Calculated properties

adsorbed SiH2Cl2 on the Si-terminated (111) surface of C54-phase TiSi2 at a N(CH3)2 precoverage of 3.7 nm⁻² (A = 1.36 nm²) was studied in rev-vdW-DF2 (remark: this method missed its lab check on clean surfaces; an adsorbed state may be short-lived; it may split as it lands; it binds differently on the clean surface), where its change in adsorption energy from the clean surface (positive if weaker) equals 0.11 eV.
a free-standing (010) slab of monoclinic (P21/c) HfO2 with 8 cation layers (clean surface) was studied in r²SCAN+rVV10 (remark: the same calculation in HSE06 missed its lab check; the k-mesh can miss a band edge), where its ionisation energy (from the bulk band edge, mean of both faces) equals 8.26 eV.
the C(CHCH)CHCHCHCH ring adsorbed on Rh(211) was studied in RPBE//rev-vdW-DF2 (remark: the same calculation in rev-vdW-DF2 missed its lab check), where its formation energy (against CH4(g) and H2(g)) equals 8.32 eV.
an MFM capacitor at 0 V (ferroelectric: tetragonal P4mm PbTiO3 (001), both electrodes: Pd (001)) (17 cation planes thick, ending in PbO, fcc Pd strained to fit the film, abrupt single-domain model, planes counted from the interface that the polarization points away from) was studied in r²SCAN+rVV10 (remark: not checked against measurements), where its out-of-plane polar cation-anion offset in cation plane 1 equals 0.43 Å, its out-of-plane polar cation-anion offset in cation plane 2 equals 0.27 Å, its out-of-plane polar cation-anion offset in cation plane 3 equals 0.40 Å, its out-of-plane polar cation-anion offset in cation plane 4 equals 0.30 Å, its out-of-plane polar cation-anion offset in cation plane 5 equals 0.40 Å and its out-of-plane polar cation-anion offset in cation plane 6 equals 0.30 Å.